Calculated properties

Formula, System, Theory, Remark, "Core-level W 4f7/2 binding energy (from the Fermi level, calibrated to one measured line) [eV]", Core-level W 4f7/2 binding-energy shift (relative to the substrate's own line) [eV]
bare W(110), "surface W atom (bonded to 10 W, and to 2 C and Ru of the adsorbate; 0.1 Å above the adsorbate-free surface's top heavy atom) beside intact adsorbed (2,4-dimethylpentadienyl)(ethylcyclopentadienyl)ruthenium, coverage 0.88 per nm²", RPBE ΔSCF on r2SCAN+rVV10 geometries, "its lab check passed, but had no case like this; partly dissociated, with a bond stretched by over 18%", 31.36, -0.03